crystal, space group, system, theory, result
distrontium stannate (Sr2SnO4), "Cmce, No. 64", "O vacancy hopping, ion charge: -2, path: the easiest", r2SCAN on a learned potential's paths, migration barrier 0.46 eV
K3B6O10Br, "R3m, No. 160", "Br vacancy defect (Vac_Br), defect formation energy minimized over growth conditions", r2SCAN with HSE06 band edges, formation energy with Fermi level in mid gap 0.27 eV